{"formula": "C7H7NO5U", "sg": "P-1, #2", "xc": "r²SCAN+rVV10", "per-atom electron population of the occupied N(2p) states": 3.6, "mean energy of the filled nitrogen 2p states measured from the valence band edge [eV]": -3.80, "per-atom electron population of the occupied H(1s) states": 0.6, "mean energy of the filled hydrogen 1s states measured from the valence band edge [eV]": -5.22, "per-atom electron population of the occupied U(6d) states": 1.7, "mean energy of the filled uranium 6d states measured from the valence band edge [eV]": -3.55}
{"formula": "D-type erbium disilicate", "xc": "r2SCAN meta-GGA", "per-atom electron population of the occupied Er(5d) states": 1.1, "mean energy of the filled erbium 5d states measured from the valence band edge [eV]": -2.75, "per-atom electron population of the occupied Si(3p) states": 0.9, "mean energy of the filled silicon 3p states measured from the valence band edge [eV]": -3.91, "per-atom electron population of the occupied O(2p) states": 5.1, "mean energy of the filled oxygen 2p states measured from the valence band edge [eV]": -2.20}
{"formula": "LiPbSb", "sg": "P4/nmm, #129", "xc": "r²SCAN+rVV10", "per-atom electron population of the occupied Pb(6s) states": 1.9, "mean energy of the filled lead 6s states measured from the valence band edge [eV]": -8.11, "per-atom electron population of the occupied Pb(6p) states": 2.1, "per-atom electron population of the occupied Sb(5s) states": 1.7, "mean energy of the filled antimony 5s states measured from the valence band edge [eV]": -8.93, "per-atom electron population of the occupied Sb(5p) states": 3.9}
{"formula": "Sr5Sn2P6", "sg": "Pbam, #55", "xc": "r²SCAN+rVV10", "per-atom electron population of the occupied Sn(5s) states": 1.3, "mean energy of the filled tin 5s states measured from the valence band edge [eV]": -8.34, "per-atom electron population of the occupied Sn(5p) states": 2.4, "per-atom electron population of the occupied P(3p) states": 4.4, "mean energy of the filled phosphorus 3p states measured from the valence band edge [eV]": -1.86}